formula  case  theory  remark  total cross section for ionization by electron impact at 50 eV [Å²]  total cross section for ionization by electron impact at 70 eV [Å²]  total cross section for ionization by electron impact at 100 eV [Å²]  total cross section for ionization by electron impact at 200 eV [Å²]  total cross section for ionization by electron impact at 500 eV [Å²]  total cross section for ionization by electron impact at 1000 eV [Å²]
gaseous ZnMe(CH2Ph)  name: (benzyl)(methyl)zinc  binary-encounter-Bethe (BEB) theory on Hartree-Fock orbitals with an ωB97M-V threshold  not checked against measurements  19.9  21.0  20.5  16.5  9.95  6.15